Computed values

r2SCAN predicts that tetragonal Tl₂ZnSnS₄ [I4̄2m] has an electronic permittivity by r2SCAN of 7.04.

r2SCAN gives a (010)-oriented surface of monoclinic ordered ZnTe₀.₅S₀.₅ [Cm] an ionization energy of 5.77 eV.

HSE06 gives trigonal Tl₄P₂O₇ [P3̄m1] a calculated least direct gap of 3.91 eV and a calculated band gap with spin-orbit coupling of 3.49 eV.

r2SCAN predicts that tetragonal FePt₂ [I4/mmm] has a mean energy of a set of vacancies of 1.47 eV.

r²SCAN+rVV10 predicts that a (211)-oriented surface of tetragonal AgAlSiSe₄ [I4̄] has a surface energy of 0.70 J/m2.

r2SCAN gives the (211) surface of rock-salt LaO [Fm-3m] a surface energy of 1.14 J/m2.

QSGW with the vertex gives tetragonal CuHg₂BSe₄ [I4̄] a band gap by QSGW with the vertex of 0.81 eV and a least direct gap by QSGW with the vertex of 0.81 eV.

r2SCAN gives a (010)-oriented surface of monoclinic Cu₁₆Zn₈Ge₈OS₃₁ [Cm] (remark: may be polar) a surface energy of 0.59 J/m2.

r2SCAN predicts that cubic Ti₃InN [Pm3̄m] has a density of 6.13 g/cm³, an energy above competing phases of 28 meV/atom, a cohesive energy of 5.22 eV/atom and a states at Fermi level of 0.43 per eV per atom. As measured, it has a density of 6.15 g/cm³ (cubic, X-ray density).

HSEsol gives trigonal FeGa₂F₉ [P3̄m1] a net magnetic moment of 0.00 μB/atom.

the study of adsorption in HSE06 (starting from r²SCAN's structures) gives a (101̄)-oriented surface of monoclinic TiTa₅C₆ [C2/m] an adsorption energy of O by HSE06 of 0.039 eV.

r²SCAN+rVV10 gives orthorhombic Na₂AgAlP₂ [Cmce] a bulk modulus of 51 GPa.

r2SCAN gives interstitial Mg in Sr2GeO4 [Pna21] a voltage for one added Mg atom of -0.39 V, a volume that one added Mg atom takes up of 28.6 Å³ and a change of the cell's net moment with one Mg atom added of 0.00 μB.

r²SCAN+rVV10 gives monoclinic MgGa(HPO₄)(PO₄)·2H₂O [P2₁] a formation energy of -1.99 eV/atom.

r2SCAN gives pyrite-type ZnSe₂ [Pa3̄] a bulk modulus of 66 GPa.

r2SCAN gives YB3O6 [Ibam] a formation energy of -2.97 eV/atom.